Within r²SCAN, PdGdRbO3 (C2/m, no. 12) (remark: the magnetic order is undecided) is found to have a maximum local magnetic moment of 6.85 μ_B, a volume magnetization μ_0M of 0.85 T and an energetic preference for ferromagnetism over the lowest-lying alternative ordering of -2 meV per magnetic atom.
TaPr3O4I6 (P6_3/m, no. 176) was studied in r2SCAN+rVV10, where its ΔH_f equals -2.4 eV atom⁻¹.
Within r²SCAN, Zr4N3 (C2/m, no. 12) is found to have a total magnetic moment per atom of 0.0 Bohr magnetons per atom.
Within r2SCAN+U, V4Ga2O9 (C2/c, no. 15) is found to have a maximum local magnetic moment of 1.51 μ_B, a volume magnetization μ_0M of 0.00 T and an energetic preference for ferromagnetism over the lowest-lying alternative ordering of -12 meV per magnetic atom.
Within r²SCAN, Ni5Zn2Si (Cmmm) is found to have a shear modulus of 81 GPa and an E-modulus of 214 GPa.
Fe11O12 (P-1) was studied in r2SCAN+U, where its K_0 equals 172 GPa.
Within r²SCAN, PtY2S (Cmcm, no. 63) is found to have a density of 7.64 g/cm3, an energy above the convex hull of competing phases of 4 meV atom⁻¹, an atomization energy per atom of 6.02 eV atom⁻¹ and a total density of states (TDOS) at E_F of 0.45 per eV per atom.
FeMg2F6 (P4_2/mnm, no. 136) was studied in r2SCAN+U (remark: the magnetic order is undecided), where its maximum local magnetic moment equals 3.48 μ_B, its volume magnetization μ_0M equals 0.46 T and its energetic preference for ferromagnetism over the lowest-lying alternative ordering equals 0.0 meV per magnetic atom.
Within r²SCAN, SnCoZr (P-62m, no. 189) is found to have a total magnetic moment per atom of 0.0 Bohr magnetons per atom.
HgAg2Se2 (P2_1/c, no. 14) was studied in optB86b-vdW, where its density equals 8.39 g/cm3 and its energy above the convex hull of competing phases equals 14 meV atom⁻¹.
zincblende SnGe was studied in r2SCAN+rVV10, where its density equals 5.59 g/cm3, its energy above the convex hull of competing phases equals 29 meV atom⁻¹, its atomization energy per atom equals 3.73 eV atom⁻¹ and its total density of states (TDOS) at E_F equals 0.00 per eV per atom.
Within r2SCAN+rVV10, TaIrTe4 (P2/m) is found to have a ΔH_f of -0.2 eV atom⁻¹.
Within band alignment in G0W0 (on r2SCAN's bands), scheelite HfGeO4 (001) is found to have a G0W0 ionization potential of the most stable surface of 9.38 eV and an EA (G0W0, most stable surface) of 2.47 eV.
Within HSE06, AlHf2B (P6_3/mmc, no. 194) is found to have a theoretical band-gap energy of 0.0 eV.
Within the study of a defect (r2SCAN, against HSE06's band edges), the Li_{Mg} defect in SnMg2GeP4 (I-4, no. 82) is found to have a dopant E_form (mid-gap Fermi level) of 0.76 eV.
Within r²SCAN, Cs2(NO2)(NO3) (Ima2) is found to have a total magnetic moment per atom of 0.0 Bohr magnetons per atom.
The (112) surface of CaWO4 (I41/a) was studied in r2SCAN+U, where its E_surf equals 0.7 J/m².
SnGeTe3 (P-31m, no. 162) was studied in r²SCAN, where its total magnetic moment per atom equals 0.0 Bohr magnetons per atom.
Within r2SCAN+rVV10, In2BaTe4 (Cccm, no. 66) is found to have a lowest antisite pair formation energy of 3.28 eV.
TiHf2N (R-3m, no. 166) was studied in r²SCAN, where its density equals 10.66 g/cm3, its energy above the convex hull of competing phases equals 152 meV atom⁻¹, its atomization energy per atom equals 6.48 eV atom⁻¹ and its total density of states (TDOS) at E_F equals 0.61 per eV per atom.
Within r²SCAN, SnHg3Ca (Pm-3m, no. 221) is found to have an atomic volume of 26 Å³ per atom.
Within r²SCAN, Ca2AsI (0001) (R-3m, no. 166) is found to have an IP of 5.0 eV.
Within r2SCAN+rVV10, Zr2CBi2 (R-3m, no. 166) is found to have a shear modulus of 24 GPa and an E-modulus of 63 GPa.
BiLaO3 (R3c, no. 161) was studied in evGW0 from r2SCAN, where its evGW0 direct band gap equals 5.13 eV.